First-principles data

Cs₂ThPu₃O₁₂ [R3̄] by r2SCAN+U → magnetization M 0.33 μ_B/atom
CsRb2SrCl5 [Immm] by r2SCAN+rVV10 → density of states effective mass for electrons 0.47 m₀, effective density of states in the conduction band at room temperature 8.1e+18 per cm³, splitting between the lowest and second-lowest conduction bands 1.22 eV, mh* 2.7 m₀, DOS effective mass m*_DOS (holes) 11 m₀, VB effective density of states at room temperature 9.1e+20 per cm³